Calculated properties

Within PBE, a (001)-oriented monoclinic FeAs4 surface in C2/c (20.7 Å thin film) (remark: doubtful) is found to have an electron work function of 4.84 eV.

Measurements on the (111) surface of Cu (Fm-3m) find a work function of 4.94 eV (fcc, single crystal, (111) face, photoemission). a (111)-oriented cubic Cu surface in Fm-3m (16.8 Å thin film) was studied in PBE, where its electron work function equals 4.75 eV.

A (110) film of NiAl (about 8 Å thick, with Ga for the outermost Al) was studied in PBEsol, where its electron work function equals 4.85 eV.

Within PBE, a (010)-oriented orthorhombic TaTiSi4 surface in Amm2 (3.5 Å thin film) is found to have an electron work function of 4.77 eV.

Within PBEsol, a (100)-oriented orthorhombic NbPSe surface in Immm (5.1 Å thin film) is found to have an electron work function of 4.55 eV.

A slab model of the (110) surface of AlCuNi (slab thickness of about 12 Å) was studied in r2SCAN, where its electron work function equals 4.85 eV.

Within LDA, a (11-20)-oriented rhombohedral ordered PbS0.5Se0.5 surface in R-3m (6.5 Å thin film) is found to have an electron work function of 4.51 eV.

Within PBEsol, a (110)-oriented cubic PtZrGe surface in F-43m (6.5 Å thin film) is found to have an electron work function of 4.12 eV.

a (110)-oriented tetragonal CuRuTi2 surface in P4/mmm (8.6 Å thin film) was studied in rev-vdW-DF2, where its electron work function equals 4.48 eV.

a (111)-oriented L12 FeNi3 surface (4.1 Å thin film) was studied in revPBE, where its electron work function equals 4.82 eV.

An isolated sheet of TaZr2HfS8 was studied in PBE, where its electron work function equals 5.45 eV.

Within PBEsol, the (100) surface of Nb2CTe in Imm2 (9.6 Å film) is found to have an electron work function of 4.27 eV.

Within PBEsol, a (100)-oriented orthorhombic Cu2MoTi surface in Pmn2_1 (4.4 Å thin film) (remark: doubtful) is found to have an electron work function of 4.14 eV.

Within rev-vdW-DF2, an isolated sheet of 1T-CoTe2 (4L) is found to have an electron work function of 5.06 eV.

Within PBEsol, the (111) surface of CoCu3 in Pm-3m (4.1 Å film) is found to have an electron work function of 4.94 eV.

Within PBEsol, the (11-20) surface of PtCoO2 in R-3m (8.4 Å film) is found to have an electron work function of 4.74 eV.

a (110)-oriented orthorhombic VTiGe2Si2 surface in F222 (4.2 Å thin film) was studied in PBE, where its electron work function equals 4.54 eV.

Within PBE, a (11-20)-oriented rhombohedral SnPb surface in R-3m (10.2 Å thin film) is found to have an electron work function of 3.76 eV.

A sheet of ZrSnSe4 in P2/m (2 layers) was studied in r2SCAN, where its electron work function equals 6.09 eV.

In the lab, WSi2 (I4/mmm) shows a work function of 4.62 eV. The (001) surface of tetragonal WSi2 in I4/mmm (15.7 Å film) was studied in PBE, where its electron work function equals 4.54 eV.

a (110)-oriented Heusler SnFe2Ti surface (6.3 Å thin film) was studied in PBEsol (remark: doubtful), where its electron work function equals 4.48 eV.

In the lab, Ag (phase not stated) shows a work function of 4.43 eV (approximate, surface-state dependent, photoelectric effect). a (0001)-oriented 4H hexagonal Ag surface (12.1 Å thin film) was studied in PBE, where its electron work function equals 4.51 eV.

Measurements on the (111) surface of Al (Fm-3m) find a work function of 4.25 eV (single crystal, (111) face, clean surface). a (111)-oriented cubic Al surface in Fm-3m (6.9 Å thin film) was studied in rSCAN, where its electron work function equals 3.96 eV.

Within PBE, a (10-10)-oriented hexagonal TaGeC2 surface in P6_3mc (8.4 Å thin film) is found to have an electron work function of 4.08 eV.

a (100)-oriented orthorhombic TaTiSi2 surface in Immm (5.4 Å thin film) was studied in PW91, where its electron work function equals 4.19 eV.

A slab model of the (11-20) surface of MoN (slab thickness of about 9 Å) was studied in PBEsol, where its electron work function equals 4.41 eV.

A slab model of the (100) surface of Ni3Pt2Co (~13 Å thick, indexed on the ordered crystal's axes, outermost Pt replaced by Ru) was studied in PBE+rVV10L, where its electron work function equals 5.13 eV.

As measured, Ru (P63/mmc) has a work function of 4.6 eV (polycrystal). Within PBE, a (111)-oriented fcc Ru surface (6.5 Å thin film) is found to have an electron work function of 5.06 eV.

Within PBEsol, a (001)-oriented orthorhombic Co2MoB4 surface in Immm (6.2 Å thin film) is found to have an electron work function of 5.15 eV.

An isolated sheet of monoclinic YLaC2I2 in Cm (2L) was studied in PBE+D3(BJ) (remark: doubtful), where its electron work function equals 4.56 eV.

a (001)-oriented orthorhombic Ag2Mg surface in Immm (4.4 Å thin film) was studied in r2SCAN, where its electron work function equals 4.11 eV.

A (100) film of PtGe2 (about 12 Å thick) was studied in LDA, where its electron work function equals 4.99 eV.